Within vdW-DF-cx, cubic perovskite PbHfO$_{3}$ (optimized from Pm-3m input geometry) is found to have a formation energy of -2.76 eV/atom.